{"compound": "reconstructed amorphous InGaZnO4 with OH, then OH replaced by F at 1.7 per nm²", "system": "recoil ejection of F from the surface, F coordinated to 1 In of the surface, topmost atom 0.55 Å higher, F kicked straight out along the normal, lateral cell area 1.16 nm², 0 K", "method": "r²SCAN molecular dynamics", "remark": "not checked against measurements; a learned potential made the glass", "estimated outward kinetic energy of the ejected F atom after a recoil of 6.139 eV [eV]": 0.44, "estimated outward kinetic energy of the ejected F atom after a recoil of 7.584 eV [eV]": 1.86}
{"compound": "initially bare Mo(110), then modified (added F: 1.2 per nm²)", "system": "recoil ejection of F from the surface, kick along the outward normal to the F atom, which has 3 F-Mo bonds to the surface and is outermost, 0.84 nm² cell at 0 K", "method": "r²SCAN molecular dynamics", "remark": "not checked against measurements", "estimated outward kinetic energy of the ejected F atom after a recoil of 7.593 eV [eV]": 2.33}